Calculated properties

Task: estimate the r2SCAN+rVV10 result for AuScTe3 [No. 1].
Answer: magnetic moment 0.00 μB/atom

Task: estimate the r2SCAN+rVV10 result for Y2SnSe4 [R-3m].
Answer: magnetic moment 0.00 μB/atom

Task: estimate the PBEsol result for perovskite CaNbO3.
Answer: magnetic moment 0.00 μB/atom

Q: What does r2SCAN give for Cu2RuWO6 [No. 13] (remark: the magnetic order is undecided)?
A: The magnetic moment is 0.20 μB/atom.

Task: estimate the r2SCAN result for BaAlSn3 [No. 10].
Answer: magnetic moment 0.00 μB/atom

Q: What does r2SCAN give for Bi2MnO6 [No. 149]?
A: The magnetic moment is 0.00 μB/atom.

Q: What does r2SCAN give for LaTa2NbN6 [No. 12]?
A: The magnetic moment is 0.00 μB/atom.

Q: What does r2SCAN give for Mn7B3 [No. 186]?
A: The magnetic moment is 0.73 μB/atom.

Task: estimate the r2SCAN result for ordered AlAs0.5P0.5 [No. 115].
Answer: magnetic moment 0.00 μB/atom

Task: estimate the r2SCAN result for Rb2K4CdP2Te [No. 123].
Answer: magnetic moment 0.00 μB/atom

Task: estimate the r2SCAN+rVV10 result for Ba3BiAs [Pnma].
Answer: magnetic moment 0.00 μB/atom

Q: What does r2SCAN give for ordered Sn0.25Si0.75 [No. 65]?
A: The magnetic moment is 0.00 μB/atom.

Q: What does r2SCAN give for MnO2 [No. 162]?
A: The magnetic moment is 0.00 μB/atom.

Task: estimate the r2SCAN result for YScVFe3 [No. 186].
Answer: magnetic moment 0.42 μB/atom

Task: estimate the PBEsol result for LaYCo2Ru2 [No. 44].
Answer: magnetic moment 0.00 μB/atom

Q: What does r2SCAN+rVV10 give for MnCo2As2 [No. 11]?
A: The magnetic moment is 0.00 μB/atom.